Calculated properties

We ran r2SCAN+rVV10 on initially adsorbate-free hexagonal La₂O₃(0001) bearing 11.6 adsorbed HBr per nm² (cell area 1.20 nm²) (remark: a rebuilt layer, which a real surface needn't reach) and found that its mean net atomic charge (Bader) before modification, surface O that gains 1 added H neighbors is -1.43 e, its q_O from Bader analysis, averaged over surface O with 1 bonded added H, after modification is -1.35 e, its dbb(O–La), mean over intact back bonds, before modification, surface O bonded to 1 added H is 2.708 Å and its average length of the unbroken O–La back bonds after surface modification, for surface O atoms with 1 added H attached is 2.502 Å.
When a reconstructed hydroxylated tetragonal SrTiO₃(001), SrO-terminated, with OH bridging two Sr and lattice OH, after adsorbing 6.6 HF per nm² (cell area 1.21 nm²) is calculated with r2SCAN+rVV10 (remark: a rebuilt layer, which a real surface needn't reach), the mean net atomic charge (Bader) before modification, surface O that gains 1 added H neighbors is -1.32 e, the q_O from Bader analysis, averaged over surface O with 1 bonded added H, after modification is -1.29 e, the mean length of the intact back bonds to Sr, Ti before the modification (surface O bonded to 1 H of the added atoms) is 2.427 Å and the mean length of the intact back bonds to Sr, Ti after the modification (surface O bonded to 1 H of the added atoms) is 2.648 Å.
When initially bare Ge(100), with buckled dimers (p(2×2)), after adsorbing 9.4 S per nm² (1.28 nm² cell) is calculated with r2SCAN+rVV10 (remark: a rebuilt layer, which a real surface needn't reach), the initial mean Bader charge on lifted surface Ge with 3 bonds to added S is 0.03 e and the mean Bader charge on the modified surface, lifted Ge bonded to 3 added S is 0.92 e.
We ran r2SCAN+rVV10 on initially bare RuAl(110), after adsorbing 12.0 Cl per nm² (1.00 nm² cell) (remark: a rebuilt layer, which a real surface needn't reach; r2SCAN+rVV10's magnetism here may be an artefact) and found that its initial mean Bader charge on lifted surface Al with 3 bonds to added Cl is 1.72 e, its mean Bader charge on the modified surface, lifted Al bonded to 3 added Cl is 2.23 e, its initial mean length of the Al–Ru back bonds that survive modification, for surface Al that ends up lifted and bonded to 3 added Cl is 2.578 Å and its average length of the intact Al–Ru back bonds after surface modification (lifted surface Al bonded to 3 added Cl) is 2.671 Å.
When HBr/m-WO₃(001) at a coverage of 0.9 HBr per nm², starting from the clean surface (cell area 1.08 nm²) is calculated with r2SCAN+rVV10, the mean net atomic charge (Bader) before modification, surface W that gains 1 added Br neighbors is 3.13 e, the q_W from Bader analysis, averaged over surface W with 1 bonded added Br, after modification is 3.10 e, the dbb(W–O), mean over intact back bonds, before modification, surface W bonded to 1 added Br is 1.851 Å and the average length of the unbroken W–O back bonds after surface modification, for surface W atoms with 1 added Br attached is 1.879 Å.
When initially bare α-MoO3(010), after adsorbing 10.8 HBr per nm² (1.29 nm² cell) is calculated with r2SCAN+rVV10 (remark: a rebuilt layer, which a real surface needn't reach; the slab may be too thin), the mean net atomic charge (Bader) before modification, surface O that gains 1 added H neighbors is -0.99 e, the q_O from Bader analysis, averaged over surface O with 1 bonded added H, after modification is -1.17 e, the dbb(O–Mo), mean over intact back bonds, before modification, surface O bonded to 1 added H is 1.938 Å and the average length of the unbroken O–Mo back bonds after surface modification, for surface O atoms with 1 added H attached is 1.961 Å.
When H/β-Si₃N₄(10-10) (3.0 adatoms per nm² on the initially bare surface) (cell area 1.32 nm²) is calculated with r2SCAN+rVV10 (remark: a rebuilt layer, which a real surface needn't reach), the mean net atomic charge (Bader) before modification, surface Si that gains 1 added H neighbors is 3.11 e, the q_Si from Bader analysis, averaged over surface Si with 1 bonded added H, after modification is 3.13 e, the dbb(Si–N), mean over intact back bonds, before modification, surface Si bonded to 1 added H is 1.688 Å and the average length of the unbroken Si–N back bonds after surface modification, for surface Si atoms with 1 added H attached is 1.730 Å.
We ran r2SCAN+rVV10 on the hydroxylated (111) surface of MgO bearing 13.1 bridging OH groups per nm², following uptake of 4.4 HCl molecules per nm² (cell area 0.92 nm²) (remark: a rebuilt layer, which a real surface needn't reach) and found that its mean net atomic charge (Bader) before modification, surface O that gains 1 added H neighbors is -1.43 e, its q_O from Bader analysis, averaged over surface O with 1 bonded added H, after modification is -1.39 e, its dbb(O–Mg), mean over intact back bonds, before modification, surface O bonded to 1 added H is 2.016 Å and its average length of the unbroken O–Mg back bonds after surface modification, for surface O atoms with 1 added H attached is 2.246 Å.
When iridium (111) surface, bare before adsorption, with 15.7 × 10¹⁴ O atoms/cm² adsorbed (cell area 0.76 nm²) is calculated with r2SCAN+rVV10 (remark: a rebuilt layer, which a real surface needn't reach), the mean net atomic charge (Bader) before modification, surface Ir that gains 2 added O neighbors is -0.07 e, the q_Ir from Bader analysis, averaged over surface Ir with 2 bonded added O, after modification is 0.57 e, the initial mean bond distance to back-bonded Ir neighbours, intact bonds, for surface Ir that takes up 2 added O is 2.698 Å and the mean bond distance from surface Ir carrying 2 added O to its back-bonded Ir neighbours, intact bonds, after modification is 2.729 Å.
We ran r2SCAN+rVV10 on α-cristobalite SiO₂(101), reconstructed and bearing NH₂, with 2.5 HCl nm⁻² adsorbed (cell area 1.63 nm²) (remark: the surface is metastable, as it has a lower form) and found that its mean net atomic charge (Bader) before modification, surface N that gains 1 added H neighbors is -1.60 e and its q_N from Bader analysis, averaged over surface N with 1 bonded added H, after modification is -1.48 e.
When rhodium (111) surface, bare before adsorption, with 4.0 × 10¹⁴ Br atoms/cm² adsorbed (cell area 0.75 nm²) is calculated with r2SCAN+rVV10 (remark: r2SCAN+rVV10's magnetism here may be an artefact), the mean net atomic charge (Bader) before modification, surface Rh that gains 1 added Br neighbors is -0.05 e, the q_Rh from Bader analysis, averaged over surface Rh with 1 bonded added Br, after modification is 0.06 e, the initial mean bond distance to back-bonded Rh neighbours, intact bonds, for surface Rh that takes up 1 added Br is 2.668 Å and the mean bond distance from surface Rh carrying 1 added Br to its back-bonded Rh neighbours, intact bonds, after modification is 2.672 Å.
We ran r2SCAN+rVV10 on tungsten (110) surface, bare before adsorption, with 14.2 × 10¹⁴ N atoms/cm² adsorbed (cell area 0.85 nm²) (remark: a rebuilt layer, which a real surface needn't reach) and found that its initial mean Bader charge on lifted surface W with 3 bonds to added N is -0.07 e, its mean Bader charge on the modified surface, lifted W bonded to 3 added N is 1.54 e, its pre-modification mean bond distance of intact back bonds to W for lifted surface W coordinated by 3 added N is 2.739 Å and its bond length d_avg after modification (unbroken backbonds to W neighbors, lifted surface W coordinated to 3 added N) is 2.653 Å.